With DD-PBE0, we obtain for Rb<sub>2</sub>KTeH (P4/mmm) ([100] axis strained uniaxially by +3%) a calculated bandgap energy of 4.1 eV.